Simulation summary

La₃CaSb₄ (No. 221) was studied in r²SCAN+rVV10, where its Fermi-level DOS projected onto Ca 3d orbitals (per eV per Ca atom) equals 0.25, its Fermi-level DOS projected onto La 5d orbitals (per eV per La atom) equals 0.24, its Fermi-level DOS projected onto La 4f orbitals (per eV per La atom) equals 0.10, its Fermi-level DOS projected onto Sb 5s orbitals (per eV per Sb atom) equals 0.003 and its Fermi-level DOS projected onto Sb 5p orbitals (per eV per Sb atom) equals 0.84. Sn₂In₂Au₃ (No. 12) was studied in DFT-r2SCAN, where its C44 equals 13.6 GPa, its C55 equals 21.5 GPa, its C66 equals 27.7 GPa, its C15 equals -6.7 GPa, its C25 equals -2.4 GPa and its C35 equals 3.6 GPa. Within DFT-r2SCAN, Rb₄Mo₅O₁₅(SeO₃)₂·2H₂O (No. 5) is found to have an energy separation between the two highest valence bands of 0.01 eV. FeGeSbO6 (P-31c) was studied in r²SCAN+U, where its bulk modulus K equals 197 GPa.